Calculated properties

crystal & space group & method & result \\
\hline
K$_3$Ag$_2$ & No. 15 & r2SCAN+rVV10 & density 3.02 g/cm³; energy above competing phases 109 meV/atom; cohesive energy 1.71 eV/atom; states at Fermi level 0.36 per eV per atom \\
CaPbTeO$_6$ & No. 149 & DFT-r2SCAN & density 6.19 g/cm³; energy above competing phases 7 meV/atom; cohesive energy 4.32 eV/atom \\